Relaxed structures from a DFT study of C on Si's site near the interface of Si4O5N2 on Si(001)

They can include metastable forms and reference structures, such as a clean host or a free molecule. Learned potentials proposed many of the starting structures, and made any amorphous part.

A periodic cell (CH6N22O54Si153), relaxed in r2SCAN:
236
Lattice="11.5491 0 0 0 11.5491 0 -0.5436 -0.5228 28.8671" pbc="T T T"
O 10.869 7.363 0.19
O 3.315 11.345 0.314
O 0.412 11.352 0.281
Si 9.399 3.885 0.534
Si 10.318 11.424 0.477
O 5.115 6.03 0.608
Si 4.959 11.259 0.598
Si 2.211 3.688 0.708
Si 4.587 7.559 0.656
Si 5.206 3.295 0.819
Si 9.416 7.503 1.023
Si 2.289 7.657 1.011
Si 1.857 11.389 1.101
Si 9.625 1.817 1.773
O 5.552 8.075 1.866
Si 5.464 5.245 2.045
Si 9.547 9.625 1.978
Si 5.508 1.464 2.115
Si 1.832 5.619 2.079
Si 1.833 1.878 2.196
Si 9.389 5.547 2.216
Si 5.539 9.68 2.28
Si 1.825 9.476 2.385
Si 7.612 1.756 3.227
Si 11.374 1.88 3.411
Si 7.396 5.611 3.409
Si 11.409 5.59 3.433
Si 7.614 9.681 3.394
Si 3.68 5.598 3.547
Si 11.342 9.478 3.515
Si 3.705 1.754 3.598
Si 3.699 9.597 3.74
Si 7.506 3.662 4.729
Si 7.508 7.627 4.696
Si 11.371 -0.081 4.784
Si 7.596 -0.028 4.804
Si 11.362 7.526 4.818
Si 3.705 3.697 4.916
Si 11.386 3.724 4.856
Si 3.715 7.553 4.892
Si 3.644 -0.064 5.038
Si 9.411 7.55 6.136
Si 5.665 -0.089 6.206
Si 9.482 -0.085 6.189
Si 1.752 3.697 6.237
Si 5.652 3.684 6.213
Si 9.421 3.716 6.161
Si 1.743 7.552 6.191
Si 5.659 7.577 6.19
Si 1.676 -0.094 6.251
Si 5.655 5.64 7.549
Si 9.424 5.644 7.538
Si 1.715 9.494 7.535
Si 5.63 9.51 7.543
Si 9.448 9.497 7.506
Si 1.727 1.796 7.615
Si 5.632 1.784 7.596
Si 9.46 1.809 7.571
Si 1.752 5.642 7.578
Si 3.684 1.765 8.922
Si 7.542 1.771 8.945
Si 3.705 5.643 8.914
Si 7.538 5.64 8.948
Si 11.359 5.641 8.924
Si 3.659 9.509 8.865
Si 7.544 9.507 8.908
Si 11.361 9.498 8.901
Si 11.368 1.79 8.961
Si 3.667 7.607 10.25
Si -0.172 -0.153 10.313
Si 3.664 -0.159 10.284
Si 7.529 -0.149 10.323
Si -0.172 3.706 10.296
Si 3.688 3.687 10.262
Si 7.525 3.692 10.277
Si -0.171 7.597 10.269
Si 7.534 7.594 10.275
Si 9.439 3.65 11.619
Si 1.774 3.664 11.636
Si 5.601 3.69 11.631
Si 9.465 7.612 11.626
Si 5.587 7.665 11.608
Si 1.767 -0.168 11.687
Si 5.569 -0.157 11.664
Si 9.46 -0.151 11.686
Si 1.751 7.565 11.65
Si 9.481 5.619 12.841
Si 5.539 5.7 12.849
Si 5.566 1.761 13.018
Si 1.756 5.592 12.962
Si 1.747 1.757 13.059
Si 9.444 1.764 13.058
Si 1.804 9.463 13.08
Si 5.617 9.524 13.113
Si 9.45 9.495 13.077
Si 7.517 5.774 14.045
Si -0.215 5.436 14.249
Si 3.694 5.673 14.309
Si -0.184 1.703 14.441
Si 7.481 1.72 14.386
Si 3.675 1.808 14.436
Si -0.152 9.415 14.403
Si 3.712 9.454 14.528
Si 7.557 9.62 14.519
Si 7.328 3.855 15.287
Si -0.128 7.356 15.533
Si 7.531 7.542 15.597
Si 3.61 3.803 15.743
Si -0.19 -0.242 15.812
Si 3.731 -0.106 15.816
Si -0.268 3.605 15.835
Si 3.732 7.468 15.878
Si 7.618 -0.023 16.064
Si 9.062 3.843 16.756
Si 5.62 4.436 16.8
Si 9.486 7.067 16.785
Si 1.682 6.858 16.93
Si 1.743 0.165 17.025
H 1.726 1.663 17.033
Si 5.779 6.79 16.952
Si 1.7 4.353 17.067
Si 5.572 -0.057 17.315
N 9.287 5.41 17.419
Si 9.676 -0.058 17.489
O 8.294 2.74 17.779
O 1.362 7.804 18.238
O 5.35 10.088 18.203
O 6.035 3.936 18.343
N 5.64 1.325 18.432
N 9.768 7.612 18.421
O 1.978 3.679 18.543
O 6.282 6.958 18.508
O 9.464 10.206 18.458
O 10.232 1.086 18.552
Si 6.892 2.58 18.612
Si 9.695 5.986 18.96
Si 1.834 -0.079 19.36
Si 9.382 8.914 19.43
O 11.121 5.424 19.479
Si 4.416 9.913 19.549
N 3.55 -0.13 19.612
O 3.408 8.635 19.56
Si 1.798 8.341 19.694
Si 4.529 1.294 19.799
Si 7.131 7.041 19.893
N 1.036 1.46 19.951
Si 1.911 3.013 20.03
N 7.792 8.644 20.019
N 1.175 9.96 20.033
Si 10.858 1.291 20.061
O 7.386 2.301 20.115
N 8.475 5.901 20.13
N 3.474 2.5 20.568
O 1.343 7.076 20.694
O 7.547 -0.319 20.803
Si 0.434 5.668 20.844
O 10.368 8.994 20.766
O 5.401 9.68 20.807
O 10.619 -0.041 20.939
O 10.119 2.467 20.896
H 6.127 6.815 20.933
O 1.314 4.264 20.963
Si 7.005 9.727 21.068
Si 7.036 1.167 21.246
Si -0.092 10.151 21.187
N 5.353 1.131 21.351
Si 8.996 5.611 21.741
H 2.881 0.507 22.092
Si 3.863 1.595 22.077
N 10.734 5.828 22.057
O 8.601 4.123 22.223
Si 9.25 2.639 22.291
O 7.977 1.629 22.468
O 8.075 6.676 22.55
O 7.291 9.253 22.605
O 0.598 10.265 22.655
Si 7.208 7.796 23.311
O 5.622 7.398 23.372
O 3.933 2.031 23.648
O 10.182 2.425 23.557
Si 10.918 6.1 23.756
O 10.834 7.694 24.078
Si 1.014 10.848 24.147
O 3.203 8.051 24.349
O 2.527 -0.111 24.388
H 0.427 4.236 24.38
H 7.066 4.341 24.392
O 0.015 0.474 24.518
N 0.678 5.233 24.453
O 9.563 5.522 24.451
Si 4.695 7.505 24.692
Si 3.579 1.016 24.909
N 7.815 7.748 24.916
Si 10.628 1.74 24.99
N 0.879 9.45 25.14
N 7.068 4.958 25.192
Si 8.338 6.089 25.328
Si 10.906 8.732 25.332
O 4.934 0.269 25.398
O 4.574 6.041 25.421
O 9.779 9.876 25.441
Si 2.162 8.426 25.554
O 9.316 0.954 25.656
N 5.372 8.642 25.798
O -0.237 2.818 25.879
Si 1.292 5.426 26.03
Si 7.059 8.863 26.012
N 7.296 10.58 26.004
O 3.063 1.918 26.154
Si 5.706 5.149 26.193
O 1.726 6.978 26.162
Si 8.94 11.049 26.219
O 2.481 4.454 26.487
Si 5.943 -0.075 26.631
O 10.889 7.865 26.705
O 2.925 9.255 26.707
N 5.105 3.664 26.817
Si 3.413 3.252 27.021
N 8.828 6.176 26.959
Si 4.455 9.091 27.162
O 6.482 1.293 27.32
N -0.008 5.215 27.255
O 6.27 6.024 27.455
Si 10.387 6.542 27.468
O 7.422 8.405 27.54
O 9.217 10.969 27.832
Si 6.132 2.764 27.926
C -0.313 4.056 27.87
N 5.085 10.545 27.851
Si 7.583 6.829 27.957
O 4.457 7.895 28.238
O 0.575 3.208 28.288
O 10.024 3.886 28.287
O 7.564 3.401 28.396
H 1.194 7.33 28.527
N 3.165 2.965 28.735

A periodic cell (CH6N22O54Si153, charge -1, net moment 1 μB), relaxed in r2SCAN:
236
Lattice="11.5491 0 0 0 11.5491 0 -0.5436 -0.5228 28.8671" pbc="T T T"
O 10.897 7.237 0.129
O 0.404 11.31 0.253
O 3.3 11.316 0.294
Si 9.443 3.822 0.38
Si 10.317 11.375 0.524
Si 2.091 3.66 0.553
O 5.114 6.019 0.571
Si 4.559 7.537 0.639
Si 4.942 11.245 0.605
Si 5.138 3.29 0.78
Si 9.463 7.434 0.985
Si 2.26 7.634 0.987
Si 1.844 11.367 1.092
Si 9.61 1.797 1.739
O 5.533 8.06 1.836
Si 5.45 5.222 2.009
Si 1.775 5.573 1.99
Si 9.565 9.555 1.967
Si 5.478 1.466 2.085
Si 1.806 1.883 2.135
Si 9.408 5.46 2.129
Si 5.536 9.657 2.269
Si 1.822 9.454 2.376
Si 7.597 1.74 3.186
Si 7.411 5.568 3.341
Si 11.361 1.86 3.375
Si 11.392 5.562 3.394
Si 7.62 9.639 3.369
Si 3.637 5.563 3.478
Si 11.347 9.45 3.517
Si 3.67 1.747 3.558
Si 3.696 9.575 3.728
Si 7.495 3.642 4.699
Si 7.511 7.58 4.661
Si 7.592 -0.051 4.767
Si 11.377 3.704 4.828
Si 11.353 7.489 4.803
Si 11.364 11.455 4.766
Si 3.687 3.686 4.883
Si 3.694 7.514 4.856
Si 3.633 -0.072 5.009
Si 9.412 3.701 6.135
Si 9.403 7.528 6.12
Si 1.67 -0.11 6.235
Si 5.658 -0.103 6.177
Si 9.471 -0.099 6.168
Si 1.74 3.685 6.216
Si 5.639 3.677 6.183
Si 1.735 7.53 6.176
Si 5.649 7.546 6.151
Si 5.643 5.624 7.53
Si 9.418 5.626 7.523
Si 1.71 9.476 7.518
Si 5.62 9.489 7.506
Si 9.439 9.482 7.485
Si 1.722 1.785 7.597
Si 5.625 1.775 7.569
Si 9.452 1.798 7.551
Si 1.744 5.625 7.566
Si 3.68 1.758 8.907
Si 7.534 1.767 8.928
Si 11.361 1.783 8.945
Si 3.698 5.636 8.907
Si 7.53 5.631 8.933
Si 11.352 5.631 8.915
Si 3.656 9.497 8.851
Si 7.533 9.498 8.887
Si 11.354 9.49 8.887
Si 3.661 7.601 10.247
Si -0.179 -0.157 10.303
Si 3.661 -0.166 10.273
Si 7.52 -0.155 10.309
Si -0.174 3.698 10.289
Si 3.685 3.68 10.256
Si 7.519 3.686 10.271
Si -0.176 7.592 10.262
Si 7.528 7.589 10.265
Si 9.436 3.648 11.615
Si 1.771 3.662 11.633
Si 5.596 3.689 11.629
Si 1.747 7.57 11.647
Si 9.46 7.615 11.619
Si 5.584 7.665 11.604
Si 1.762 -0.166 11.678
Si 5.563 -0.155 11.657
Si 9.453 -0.15 11.677
Si 9.481 5.622 12.839
Si 5.537 5.701 12.85
Si 5.559 1.76 13.021
Si 1.755 5.596 12.959
Si 1.747 1.758 13.06
Si 9.441 1.763 13.059
Si 1.799 9.471 13.079
Si 5.614 9.53 13.111
Si 9.447 9.501 13.076
Si 7.517 5.777 14.048
Si -0.213 5.453 14.254
Si 3.691 5.68 14.318
Si -0.183 1.716 14.449
Si 7.479 1.726 14.391
Si 3.671 1.816 14.449
Si -0.156 9.434 14.412
Si 3.709 9.466 14.533
Si 7.555 9.628 14.524
Si 7.326 3.861 15.296
Si -0.126 7.375 15.543
Si 7.528 7.55 15.599
Si -0.191 -0.222 15.835
Si 3.731 -0.098 15.834
Si -0.26 3.625 15.84
Si 3.611 3.814 15.761
Si 3.727 7.48 15.886
Si 7.625 -0.015 16.074
Si 9.068 3.861 16.753
Si 5.626 4.443 16.818
Si 9.485 7.09 16.788
Si 5.778 6.796 16.953
Si 1.679 6.891 16.951
Si 1.743 0.16 17.059
H 1.728 1.658 17.102
Si 1.701 4.378 17.082
Si 5.583 -0.044 17.323
N 9.282 5.431 17.42
Si 9.682 -0.024 17.519
O 8.311 2.766 17.8
O 5.36 10.108 18.227
O 1.359 7.86 18.257
O 6.046 3.947 18.369
N 9.77 7.628 18.439
N 5.663 1.336 18.456
O 6.282 6.981 18.514
O 9.496 10.236 18.498
O 10.223 1.131 18.598
Si 6.914 2.596 18.631
O 1.975 3.698 18.568
Si 9.693 5.996 18.956
Si 1.841 -0.067 19.402
Si 9.395 8.931 19.449
O 11.125 5.424 19.466
N 3.563 -0.108 19.641
O 3.409 8.663 19.59
Si 4.426 9.934 19.568
Si 1.799 8.369 19.721
Si 4.55 1.314 19.812
Si 7.134 7.055 19.891
N 1.043 1.475 19.994
Si 1.921 3.027 20.047
N 7.802 8.657 20.033
Si 10.865 1.317 20.097
O 7.428 2.309 20.135
N 8.47 5.897 20.13
N 1.191 9.983 20.132
N 3.484 2.514 20.59
O 1.347 7.084 20.699
O 7.565 -0.309 20.84
Si 0.433 5.684 20.826
O 10.37 9.013 20.802
O 5.412 9.7 20.828
O 10.588 -0.024 20.944
H 6.135 6.831 20.937
O 10.189 2.479 21.02
O 1.317 4.281 20.99
Si 7.016 9.736 21.085
Si -0.116 10.187 21.243
Si 7.066 1.183 21.268
N 5.382 1.164 21.369
Si 8.991 5.616 21.737
N 10.724 5.85 22.024
H 2.918 0.494 22.103
Si 3.881 1.598 22.088
O 8.625 4.133 22.273
Si 9.275 2.656 22.377
O 8.013 1.631 22.505
O 8.066 6.667 22.558
O 7.305 9.254 22.619
O 0.468 10.411 22.757
Si 7.204 7.794 23.318
O 5.611 7.416 23.362
O 3.926 2.032 23.659
O 10.151 2.465 23.724
Si 10.93 6.16 23.707
H 1.087 4.6 23.758
O 10.795 7.756 24.018
H 7.015 4.4 24.286
N 0.806 5.411 24.296
Si 0.972 10.898 24.253
O 2.505 -0.108 24.389
O 3.179 8.047 24.356
O 9.622 5.548 24.462
Si 4.678 7.502 24.684
O 0.094 0.613 24.783
Si 3.578 1.002 24.913
N 7.816 7.735 24.917
Si 10.534 1.75 25.135
N 7.069 4.944 25.135
N 0.847 9.454 25.179
Si 8.346 6.066 25.313
Si 10.875 8.706 25.342
O 4.925 0.241 25.385
O 4.574 6.022 25.374
O 9.787 9.895 25.467
Si 2.146 8.425 25.572
O 9.28 0.95 25.787
N 5.358 8.627 25.795
Si 1.285 5.438 25.954
Si 7.043 8.829 26.02
N 7.279 10.553 26.011
O 3.034 1.89 26.145
O -0.477 2.954 26.101
Si 5.706 5.13 26.153
O 1.726 6.982 26.206
O 2.472 4.411 26.307
Si 8.907 10.999 26.293
Si 5.924 -0.096 26.637
O 10.842 7.753 26.645
O 2.921 9.282 26.69
N 5.087 3.649 26.764
N 8.809 6.096 26.942
Si 3.391 3.258 26.975
N -0.042 5.073 27.043
Si 4.442 9.08 27.163
O 6.464 1.282 27.293
C -0.393 3.657 27.339
O 6.262 6.008 27.41
Si 10.411 6.374 27.41
O 7.426 8.362 27.534
Si 6.085 2.75 27.91
Si 7.591 6.779 27.945
N 5.077 10.527 27.852
O 9.177 10.901 27.883
O 9.958 3.607 28.009
O 0.582 2.998 28.069
O 4.424 7.87 28.212
O 7.498 3.398 28.39
H 1.173 7.355 28.507
N 3.116 3.001 28.677

A periodic cell (CH6N22O54Si153), relaxed in r2SCAN:
236
Lattice="11.5491 0 0 0 11.5491 0 -0.5436 -0.5228 28.8671" pbc="T T T"
Si 1.858 3.878 0.108
O 10.912 7.228 0.117
O 0.38 11.193 0.289
O 3.258 11.252 0.329
Si 9.494 3.8 0.388
O 5.128 6.037 0.53
Si 4.549 7.543 0.615
Si 4.909 11.241 0.605
Si 10.3 11.326 0.562
Si 4.995 3.336 0.667
O 1.351 2.54 0.871
Si 9.473 7.405 0.968
Si 2.244 7.596 0.96
Si 1.81 11.185 1.144
Si 9.577 1.765 1.757
O 5.495 8.055 1.838
Si 1.711 5.536 1.896
Si 5.383 1.52 2.016
Si 5.398 5.212 1.963
Si 9.539 9.511 1.985
Si 9.375 5.437 2.122
Si 1.635 1.635 2.241
Si 5.511 9.65 2.274
Si 1.8 9.319 2.423
Si 7.524 1.736 3.155
Si 7.366 5.542 3.317
Si 3.574 5.549 3.413
Si 11.364 5.53 3.369
Si 7.588 9.611 3.378
Si 3.6 1.768 3.522
Si 11.24 1.782 3.483
Si 11.311 9.399 3.541
Si 3.679 9.554 3.742
Si 7.532 -0.059 4.748
Si 7.462 3.626 4.684
Si 7.468 7.548 4.652
Si 11.342 3.69 4.837
Si 11.32 7.438 4.81
Si 3.658 7.481 4.838
Si 11.297 11.383 4.825
Si 3.644 3.696 4.857
Si 3.577 -0.066 4.981
Si 9.374 3.692 6.135
Si 5.609 7.514 6.143
Si 9.361 7.494 6.116
Si 5.604 -0.112 6.161
Si 1.712 3.675 6.213
Si 5.6 3.665 6.163
Si 1.707 7.507 6.173
Si 1.636 11.425 6.242
Si 9.396 11.42 6.187
Si 5.619 5.604 7.533
Si 9.38 5.608 7.535
Si 1.685 9.458 7.516
Si 5.58 9.472 7.49
Si 9.389 9.451 7.492
Si 1.697 1.775 7.596
Si 5.593 1.764 7.558
Si 9.421 1.784 7.55
Si 1.721 5.611 7.572
Si 3.629 9.484 8.847
Si 3.657 1.749 8.905
Si 7.503 1.759 8.924
Si 11.336 1.775 8.942
Si 3.675 5.621 8.91
Si 7.499 5.617 8.945
Si 11.326 5.622 8.916
Si 7.488 9.477 8.888
Si 11.323 9.479 8.878
Si 3.644 7.593 10.246
Si 3.645 -0.176 10.267
Si 7.499 -0.165 10.301
Si 11.354 -0.168 10.296
Si -0.195 3.689 10.288
Si 3.669 3.668 10.258
Si 7.499 3.672 10.276
Si 7.5 7.578 10.273
Si 11.354 7.585 10.26
Si 9.421 3.643 11.618
Si 1.755 3.658 11.633
Si 5.58 3.68 11.636
Si 9.442 7.611 11.621
Si 5.562 7.659 11.614
Si 1.749 -0.172 11.677
Si 5.548 -0.161 11.658
Si 9.437 -0.156 11.672
Si 1.729 7.567 11.652
Si 9.47 5.619 12.841
Si 5.526 5.694 12.854
Si 5.555 1.753 13.027
Si 1.749 5.592 12.961
Si 1.741 1.754 13.059
Si 9.437 1.758 13.057
Si 1.79 9.472 13.09
Si 5.607 9.528 13.117
Si 9.442 9.5 13.078
Si 7.508 5.779 14.047
Si -0.218 5.457 14.251
Si 3.687 5.675 14.32
Si -0.184 1.717 14.447
Si 7.479 1.723 14.393
Si -0.164 9.445 14.424
Si 3.666 1.814 14.451
Si 3.708 9.469 14.539
Si 7.555 9.633 14.525
Si 7.332 3.862 15.294
Si -0.121 7.379 15.542
Si 7.533 7.554 15.598
Si 3.743 -0.094 15.842
Si -0.252 3.629 15.835
Si 3.62 3.813 15.768
Si -0.179 -0.205 15.853
Si 3.737 7.478 15.884
Si 7.646 -0.007 16.082
Si 9.082 3.87 16.746
Si 5.641 4.443 16.828
Si 9.493 7.094 16.79
Si 5.789 6.802 16.962
Si 1.689 6.899 16.953
Si 1.762 0.17 17.072
H 1.75 1.669 17.095
Si 1.711 4.379 17.087
Si 5.607 -0.033 17.325
N 9.291 5.437 17.416
Si 9.708 0.006 17.556
O 8.335 2.767 17.783
O 1.387 7.881 18.248
O 5.387 10.116 18.22
O 6.078 3.953 18.374
N 9.783 7.632 18.435
N 5.702 1.348 18.451
O 6.301 6.994 18.516
O 9.53 10.245 18.502
O 10.236 1.16 18.646
Si 6.952 2.604 18.639
O 1.984 3.697 18.567
Si 9.707 6 18.956
Si 1.871 -0.052 19.417
O 11.146 5.429 19.451
Si 9.423 8.937 19.451
N 3.597 -0.091 19.635
O 3.443 8.676 19.586
Si 4.459 9.948 19.568
Si 1.833 8.383 19.717
Si 4.59 1.329 19.807
Si 7.154 7.07 19.897
N 1.072 1.483 20.015
N 7.829 8.672 20.032
Si 10.895 1.329 20.149
O 7.488 2.327 20.137
Si 1.949 3.036 20.054
N 8.484 5.9 20.13
N 1.225 9.993 20.134
N 3.521 2.53 20.58
O 1.379 7.093 20.683
O 7.613 -0.282 20.847
Si 0.456 5.7 20.811
O 10.408 9.006 20.794
O 5.451 9.729 20.826
O 10.609 -0.034 20.949
H 6.154 6.85 20.94
O 1.343 4.298 20.986
O 10.266 2.47 21.135
Si 7.056 9.765 21.085
Si -0.086 10.184 21.244
Si 7.127 1.213 21.283
N 5.435 1.195 21.356
Si 9.016 5.629 21.738
N 10.746 5.891 22
H 2.973 0.506 22.088
Si 3.931 1.615 22.073
O 8.677 4.15 22.308
O 8.065 1.652 22.537
Si 9.336 2.68 22.483
O 8.096 6.69 22.554
O 7.357 9.288 22.617
O 0.499 10.419 22.753
O 5.651 7.469 23.349
Si 7.247 7.83 23.314
O 3.989 2.038 23.643
H 1.166 4.731 23.687
Si 10.952 6.234 23.673
O 10.166 2.551 23.884
O 10.792 7.827 23.984
H 7.059 4.448 24.236
Si 1.003 10.918 24.242
N 0.834 5.504 24.25
O 3.218 8.098 24.337
O 2.546 -0.11 24.353
O 9.671 5.598 24.452
Si 4.713 7.549 24.666
O 0.141 0.64 24.773
Si 3.623 0.992 24.875
N 7.855 7.769 24.915
N 7.11 4.984 25.09
N 0.871 9.481 25.175
Si 10.645 1.79 25.262
O 4.61 6.062 25.341
Si 8.386 6.099 25.294
Si 10.896 8.739 25.335
O 4.956 0.228 25.377
O 9.818 9.931 25.504
Si 2.181 8.466 25.554
N 5.396 8.655 25.798
O 9.376 0.989 25.904
Si 1.321 5.497 25.898
Si 7.083 8.859 26.023
N 7.312 10.586 26.032
O 3.073 1.901 26.086
O 2.501 4.431 26.146
Si 5.747 5.166 26.101
O 1.786 7.023 26.199
Si 8.942 11.031 26.337
O -0.182 2.796 26.361
Si 5.939 -0.084 26.647
O 10.87 7.748 26.613
N 5.128 3.678 26.695
O 2.952 9.328 26.67
Si 3.428 3.304 26.836
N 8.842 6.086 26.93
N 0.029 5.105 27.018
Si 4.463 9.102 27.155
O 6.449 1.302 27.304
O 6.29 6.02 27.382
Si 10.446 6.374 27.391
C -0.139 3.706 27.503
O 7.465 8.368 27.531
Si 6.093 2.787 27.884
Si 7.62 6.78 27.922
N 5.078 10.546 27.865
O 9.156 10.884 27.932
O 10.197 3.608 28.214
O 4.422 7.892 28.206
O 7.554 3.368 28.361
N 2.993 3.124 28.503
H 1.156 7.406 28.5

A periodic cell (CH6N22O54Si153), relaxed in r2SCAN:
236
Lattice="11.5491 0 0 0 11.5491 0 -0.5436 -0.5228 28.8671" pbc="T T T"
O 10.89 7.242 0.128
O 0.391 11.319 0.269
O 3.293 11.323 0.306
Si 9.435 3.833 0.376
Si 2.082 3.666 0.545
Si 10.302 11.381 0.522
O 5.104 6.027 0.573
Si 4.552 7.546 0.641
Si 4.936 11.25 0.601
Si 5.131 3.297 0.774
Si 9.456 7.44 0.977
Si 2.25 7.644 0.983
Si 1.835 11.374 1.097
Si 9.601 1.807 1.74
O 5.514 8.061 1.852
Si 5.439 5.229 2.008
Si 1.768 5.582 1.987
Si 9.556 9.559 1.965
Si 5.469 1.474 2.085
Si 1.797 1.891 2.136
Si 9.401 5.469 2.128
Si 5.524 9.663 2.271
Si 1.813 9.459 2.377
Si 7.587 1.745 3.192
Si 7.403 5.572 3.34
Si 11.352 1.869 3.377
Si 11.385 5.567 3.393
Si 7.61 9.644 3.369
Si 3.627 5.571 3.478
Si 11.337 9.456 3.515
Si 3.661 1.753 3.559
Si 3.684 9.582 3.731
Si 7.491 3.648 4.697
Si 7.5 7.585 4.656
Si 7.579 -0.047 4.766
Si 11.37 3.711 4.829
Si 11.345 7.495 4.799
Si 11.352 11.461 4.763
Si 3.679 3.693 4.882
Si 3.686 7.521 4.853
Si 3.619 -0.064 5.009
Si 9.405 3.707 6.136
Si 5.639 7.55 6.148
Si 9.393 7.533 6.115
Si 1.656 -0.101 6.234
Si 5.646 -0.097 6.175
Si 9.46 -0.091 6.166
Si 1.733 3.689 6.216
Si 5.631 3.678 6.18
Si 1.726 7.535 6.173
Si 5.638 5.629 7.53
Si 9.407 5.633 7.524
Si 1.698 9.483 7.514
Si 5.611 9.494 7.505
Si 9.429 9.488 7.484
Si 1.712 1.79 7.598
Si 5.617 1.778 7.57
Si 9.442 1.803 7.552
Si 1.736 5.631 7.566
Si 3.645 9.503 8.844
Si 3.671 1.763 8.905
Si 7.524 1.772 8.929
Si 11.352 1.789 8.946
Si 3.69 5.638 8.903
Si 7.521 5.636 8.935
Si 11.343 5.638 8.913
Si 7.522 9.502 8.886
Si 11.344 9.495 8.884
Si 3.653 7.608 10.24
Si -0.187 -0.154 10.3
Si 3.652 -0.162 10.268
Si 7.512 -0.15 10.307
Si -0.186 3.704 10.287
Si 3.677 3.684 10.254
Si 7.51 3.691 10.271
Si -0.185 7.597 10.26
Si 7.518 7.595 10.264
Si 1.761 3.668 11.631
Si 5.587 3.693 11.63
Si 9.427 3.654 11.616
Si 1.738 7.573 11.646
Si 9.451 7.618 11.62
Si 5.573 7.67 11.604
Si 1.755 -0.163 11.677
Si 5.554 -0.151 11.656
Si 9.445 -0.146 11.676
Si 9.471 5.626 12.841
Si 5.526 5.707 12.85
Si 5.551 1.764 13.021
Si 1.746 5.6 12.959
Si 1.737 1.763 13.056
Si 9.434 1.768 13.056
Si 1.791 9.475 13.082
Si 5.605 9.534 13.111
Si 9.439 9.505 13.075
Si 7.507 5.783 14.046
Si -0.222 5.456 14.252
Si 3.682 5.683 14.315
Si -0.191 1.719 14.445
Si 7.471 1.729 14.388
Si 3.66 1.819 14.445
Si -0.165 9.438 14.411
Si 3.702 9.47 14.532
Si 7.548 9.633 14.519
Si 7.319 3.865 15.291
Si -0.134 7.378 15.541
Si 7.522 7.556 15.597
Si -0.196 -0.217 15.834
Si 3.721 -0.093 15.833
Si -0.27 3.627 15.838
Si 3.602 3.818 15.758
Si 3.72 7.483 15.884
Si 7.617 -0.009 16.074
Si 9.058 3.865 16.752
Si 5.619 4.447 16.815
Si 9.478 7.093 16.791
Si 5.771 6.803 16.953
Si 1.671 6.896 16.953
Si 1.736 0.163 17.061
H 1.725 1.661 17.09
Si 1.693 4.378 17.084
Si 5.572 -0.037 17.325
N 9.275 5.435 17.417
Si 9.676 -0.021 17.521
O 8.3 2.767 17.788
O 5.349 10.111 18.218
O 1.352 7.866 18.253
O 6.041 3.952 18.362
N 9.763 7.631 18.436
N 5.653 1.343 18.451
O 6.276 6.984 18.51
O 9.486 10.236 18.489
O 10.218 1.137 18.592
Si 6.906 2.599 18.629
O 1.967 3.698 18.565
Si 9.686 5.999 18.958
Si 1.833 -0.063 19.407
Si 9.386 8.935 19.448
O 11.119 5.428 19.461
N 3.556 -0.103 19.634
O 3.401 8.667 19.582
Si 4.418 9.937 19.564
Si 1.792 8.374 19.721
Si 4.541 1.319 19.812
Si 7.126 7.059 19.892
N 1.035 1.478 19.991
Si 1.914 3.03 20.049
N 7.794 8.661 20.029
Si 10.857 1.322 20.096
O 7.423 2.313 20.13
N 8.461 5.901 20.128
N 1.184 9.987 20.132
N 3.477 2.518 20.588
O 1.339 7.088 20.695
O 7.558 -0.304 20.833
Si 0.425 5.689 20.825
O 10.363 9.017 20.798
O 5.406 9.705 20.822
O 10.579 -0.021 20.937
H 6.123 6.835 20.934
O 10.181 2.485 21.016
O 1.309 4.286 20.986
Si 7.009 9.742 21.083
Si -0.124 10.192 21.244
Si 7.061 1.187 21.266
N 5.376 1.17 21.365
Si 8.983 5.62 21.738
N 10.717 5.856 22.022
H 2.914 0.497 22.1
Si 3.876 1.603 22.088
O 8.617 4.137 22.271
Si 9.268 2.662 22.375
O 8.007 1.635 22.502
O 8.057 6.673 22.555
O 7.298 9.26 22.615
O 0.458 10.418 22.757
Si 7.196 7.801 23.316
O 5.603 7.424 23.361
O 3.921 2.038 23.659
O 10.146 2.471 23.721
Si 10.924 6.167 23.705
H 1.08 4.606 23.757
O 10.787 7.762 24.017
H 7.005 4.406 24.285
N 0.799 5.418 24.294
Si 0.964 10.905 24.253
O 2.498 -0.103 24.389
O 3.171 8.057 24.358
O 9.615 5.555 24.46
Si 4.669 7.51 24.682
O 0.088 0.621 24.786
Si 3.57 1.008 24.911
N 7.808 7.741 24.915
Si 10.527 1.756 25.133
N 7.061 4.95 25.135
N 0.84 9.462 25.181
Si 8.338 6.073 25.309
Si 10.868 8.713 25.34
O 4.917 0.248 25.387
O 4.565 6.03 25.375
O 9.779 9.902 25.468
Si 2.137 8.432 25.573
O 9.272 0.959 25.789
N 5.351 8.633 25.797
Si 1.277 5.445 25.951
Si 7.037 8.836 26.019
N 7.271 10.56 26.012
O 3.026 1.896 26.146
O -0.489 2.962 26.103
Si 5.697 5.138 26.149
O 1.717 6.989 26.208
O 2.463 4.418 26.311
Si 8.899 11.007 26.289
Si 5.918 -0.088 26.635
O 10.833 7.76 26.645
O 2.912 9.284 26.697
N 5.078 3.656 26.764
N 8.801 6.1 26.941
Si 3.383 3.264 26.97
N -0.049 5.079 27.043
Si 4.436 9.087 27.163
O 6.456 1.288 27.297
C -0.402 3.665 27.334
O 6.252 6.013 27.412
Si 10.403 6.38 27.406
O 7.42 8.369 27.534
Si 6.078 2.758 27.904
Si 7.581 6.785 27.938
N 5.069 10.536 27.853
O 9.168 10.911 27.883
O 9.95 3.618 28.012
O 0.57 3.001 28.071
O 4.426 7.886 28.225
O 7.486 3.406 28.398
H 1.162 7.363 28.505
N 3.108 3.006 28.677
